Calculated properties

Ca2NiCu (space group Amm2, no. 38) by DFT-r2SCAN → 3d-projected local density of states at the Fermi level per eV per calcium atom 0.25, 3d-projected local density of states at the Fermi level per eV per nickel atom 0.38, 3d-projected local density of states at the Fermi level per eV per copper atom 0.065
RbBaAg2Te4 (space group I4mm) by r2SCAN+rVV10 → 4d-projected local density of states at the Fermi level per eV per silver atom 0.11, 5d-projected local density of states at the Fermi level per eV per barium atom 0.047, 5s-projected local density of states at the Fermi level per eV per tellurium atom 0.010, 5p-projected local density of states at the Fermi level per eV per tellurium atom 0.40
Ca2ZnGa (space group Fm-3m, no. 225) by DFT-r2SCAN → 3d-projected local density of states at the Fermi level per eV per calcium atom 0.38, 3d-projected local density of states at the Fermi level per eV per zinc atom 0.008, 4s-projected local density of states at the Fermi level per eV per gallium atom 0.020, 4p-projected local density of states at the Fermi level per eV per gallium atom 0.80
MgZnIn14 (space group P4/mmm) by DFT-r2SCAN → 3d-projected local density of states at the Fermi level per eV per zinc atom 0.006, 5s-projected local density of states at the Fermi level per eV per indium atom 0.12, 5p-projected local density of states at the Fermi level per eV per indium atom 0.26
BaIr6Al12 (space group R-3m) by DFT-r2SCAN → 5d-projected local density of states at the Fermi level per eV per barium atom 0.30, 5d-projected local density of states at the Fermi level per eV per iridium atom 0.24, 3p-projected local density of states at the Fermi level per eV per aluminum atom 0.23
Ti2Fe2Rh2InGa (space group P-4m2, no. 115) by DFT-r2SCAN → 4p-projected local density of states at the Fermi level per eV per gallium atom 0.19
Y3Rh2IrZn3 (space group P-62m) by DFT-r2SCAN → 4d-projected local density of states at the Fermi level per eV per yttrium atom 0.60, 4d-projected local density of states at the Fermi level per eV per rhodium atom 0.32, 5d-projected local density of states at the Fermi level per eV per iridium atom 0.31, 3d-projected local density of states at the Fermi level per eV per zinc atom 0.010
CaIn2Bi3 (space group C2/c, no. 15) by r2SCAN+rVV10 → 3d-projected local density of states at the Fermi level per eV per calcium atom 0.24, 5s-projected local density of states at the Fermi level per eV per indium atom 0.14, 5p-projected local density of states at the Fermi level per eV per indium atom 0.23, 6s-projected local density of states at the Fermi level per eV per bismuth atom 0.031, 6p-projected local density of states at the Fermi level per eV per bismuth atom 0.48
Sr2AgZn3Sn4 (space group P-4m2, no. 115) by DFT-r2SCAN → 4d-projected local density of states at the Fermi level per eV per strontium atom 0.30, 4d-projected local density of states at the Fermi level per eV per silver atom 0.081, 3d-projected local density of states at the Fermi level per eV per zinc atom 0.011, 5s-projected local density of states at the Fermi level per eV per tin atom 0.043, 5p-projected local density of states at the Fermi level per eV per tin atom 0.44
Nb2CoSi2 (space group C2/m, no. 12) by DFT-r2SCAN → 4d-projected local density of states at the Fermi level per eV per niobium atom 0.45, 3d-projected local density of states at the Fermi level per eV per cobalt atom 0.44, 3p-projected local density of states at the Fermi level per eV per silicon atom 0.055
Mg5Au4In (space group P4/mmm) by DFT-r2SCAN → 5d-projected local density of states at the Fermi level per eV per gold atom 0.042, 5s-projected local density of states at the Fermi level per eV per indium atom 0.13, 5p-projected local density of states at the Fermi level per eV per indium atom 0.43
CaGaSi (space group I41md, no. 109) by DFT-r2SCAN → 3d-projected local density of states at the Fermi level per eV per calcium atom 0.40, 4s-projected local density of states at the Fermi level per eV per gallium atom 0.049, 4p-projected local density of states at the Fermi level per eV per gallium atom 0.28, 3p-projected local density of states at the Fermi level per eV per silicon atom 0.22
Ca2MgPt2Ge3 (space group Cm, no. 8) by DFT-r2SCAN → 3d-projected local density of states at the Fermi level per eV per calcium atom 0.32, 5d-projected local density of states at the Fermi level per eV per platinum atom 0.20, 4s-projected local density of states at the Fermi level per eV per germanium atom 0.032, 4p-projected local density of states at the Fermi level per eV per germanium atom 0.36
YbZn2Sb2 (space group P-3m1, no. 164) by r2SCAN+rVV10 → 5d-projected local density of states at the Fermi level per eV per ytterbium atom 0.12, 4f-projected local density of states at the Fermi level per eV per ytterbium atom 0.64, 3d-projected local density of states at the Fermi level per eV per zinc atom 0.004, 5s-projected local density of states at the Fermi level per eV per antimony atom 0.006, 5p-projected local density of states at the Fermi level per eV per antimony atom 0.11
Zr2Pd2In (space group P42/mnm, no. 136) by DFT-r2SCAN → 4d-projected local density of states at the Fermi level per eV per zirconium atom 0.87, 4d-projected local density of states at the Fermi level per eV per palladium atom 0.14, 5s-projected local density of states at the Fermi level per eV per indium atom 0.024, 5p-projected local density of states at the Fermi level per eV per indium atom 0.39
Ni7Ir3 (space group C2/m, no. 12) by DFT-r2SCAN → 3d-projected local density of states at the Fermi level per eV per nickel atom 1.17, 5d-projected local density of states at the Fermi level per eV per iridium atom 1.09
Mg6Ga5Sn (space group Immm, no. 71) by DFT-r2SCAN → 4s-projected local density of states at the Fermi level per eV per gallium atom 0.088, 4p-projected local density of states at the Fermi level per eV per gallium atom 0.39, 5s-projected local density of states at the Fermi level per eV per tin atom 0.071, 5p-projected local density of states at the Fermi level per eV per tin atom 0.39
W3Si4 (space group I4/mmm, no. 139) by DFT-r2SCAN → 5d-projected local density of states at the Fermi level per eV per tungsten atom 0.26, 3p-projected local density of states at the Fermi level per eV per silicon atom 0.045
Ti4In (space group Immm) by DFT-r2SCAN → 3d-projected local density of states at the Fermi level per eV per titanium atom 0.71, 5s-projected local density of states at the Fermi level per eV per indium atom 0.014, 5p-projected local density of states at the Fermi level per eV per indium atom 0.18
Ti2NbGe2 (space group P4/mbm, no. 127) by DFT-r2SCAN → 3d-projected local density of states at the Fermi level per eV per titanium atom 0.69, 4d-projected local density of states at the Fermi level per eV per niobium atom 0.60, 4s-projected local density of states at the Fermi level per eV per germanium atom 0.005, 4p-projected local density of states at the Fermi level per eV per germanium atom 0.10
BaMgAl3 (space group I-4m2, no. 119) by DFT-r2SCAN → 5d-projected local density of states at the Fermi level per eV per barium atom 0.52, 3p-projected local density of states at the Fermi level per eV per aluminum atom 0.34
SrNi4Ga6 (space group P-6m2, no. 187) by DFT-r2SCAN → 4d-projected local density of states at the Fermi level per eV per strontium atom 0.25, 3d-projected local density of states at the Fermi level per eV per nickel atom 0.42, 4s-projected local density of states at the Fermi level per eV per gallium atom 0.047, 4p-projected local density of states at the Fermi level per eV per gallium atom 0.21
LaAuAl2 (space group Cmcm) by DFT-r2SCAN → 5d-projected local density of states at the Fermi level per eV per lanthanum atom 0.38, 4f-projected local density of states at the Fermi level per eV per lanthanum atom 0.055, 5d-projected local density of states at the Fermi level per eV per gold atom 0.047, 3p-projected local density of states at the Fermi level per eV per aluminum atom 0.14
Co8Al (space group I4/mmm, no. 139) by DFT-r2SCAN → 3d-projected local density of states at the Fermi level per eV per cobalt atom 0.53, 3p-projected local density of states at the Fermi level per eV per aluminum atom 0.23
Mg3Au5 (space group Cmmm, no. 65) by DFT-r2SCAN → 5d-projected local density of states at the Fermi level per eV per gold atom 0.055
BaTi4Te8 (space group R-3m) by r2SCAN+rVV10 → 5d-projected local density of states at the Fermi level per eV per barium atom 0.069, 3d-projected local density of states at the Fermi level per eV per titanium atom 1.47, 5s-projected local density of states at the Fermi level per eV per tellurium atom 0.006, 5p-projected local density of states at the Fermi level per eV per tellurium atom 0.13
ZrMoC2 (space group R-3m, no. 166) by DFT-r2SCAN → 4d-projected local density of states at the Fermi level per eV per zirconium atom 0.19, 4d-projected local density of states at the Fermi level per eV per molybdenum atom 0.63, 2p-projected local density of states at the Fermi level per eV per carbon atom 0.19
Rb2MgZn3F12 (space group R-3m) by DFT-r2SCAN → 3d-projected local density of states at the Fermi level per eV per zinc atom 0.49, 2p-projected local density of states at the Fermi level per eV per fluorine atom 0.27
LaMg7 (space group P-6m2, no. 187) by DFT-r2SCAN → 5d-projected local density of states at the Fermi level per eV per lanthanum atom 2.13, 4f-projected local density of states at the Fermi level per eV per lanthanum atom 0.12
V6RhAl (space group Pm-3, no. 200) by DFT-r2SCAN → 3d-projected local density of states at the Fermi level per eV per vanadium atom 1.03, 4d-projected local density of states at the Fermi level per eV per rhodium atom 0.23, 3p-projected local density of states at the Fermi level per eV per aluminum atom 0.12
CuP2 (copper diphosphide) (space group Pna21, no. 33) by DFT-r2SCAN → 3d-projected local density of states at the Fermi level per eV per copper atom 0.19, 3p-projected local density of states at the Fermi level per eV per phosphorus atom 0.35
Y2AuSn3 (space group Fmmm, no. 69) by DFT-r2SCAN → 4d-projected local density of states at the Fermi level per eV per yttrium atom 0.65, 5d-projected local density of states at the Fermi level per eV per gold atom 0.069, 5s-projected local density of states at the Fermi level per eV per tin atom 0.069, 5p-projected local density of states at the Fermi level per eV per tin atom 0.23